Calculated properties

According to ωB97M-V/C-PCM//B3LYP-D4, the Zn-O bond-breaking reaction between H3PO4 and Zn(OH)(H2O)2-OIn(OH)2(H2O) in water (model cluster for oxides of In, Ga, Zn or Sn, including IGZO and ITO) (3 further explicit waters, etchant at 1 mol/L, an alternative to the lowest path found, a path on which the metal first binds the new group) (remark: this method missed its lab check; the metal has fewer neighbors than in many solids, so may react far more easily than its film; the metal may hold too few waters; ωB97M-V's barriers on metals are below measured ones; forms with a further bridge, which can be much lower, were left out) has a Gibbs energy barrier at 25 °C (largest rise from the reactants or any minimum reached first) of 42.1 kJ/mol.